According to RPBE on rescaled r2SCAN geometries, the Ti-S pair (Ti on Cu's site and S on Cu's site) in copper (#225) (supercell of 108 sites, pair distance 4.54 Å, ideal sites 4.37 Å apart, 2 shared host neighbours) (remark: the same calculation in r2SCAN missed its lab check on indium's pairs in Cu and Ag) has an E_b (positive if bound) of 0.056 eV.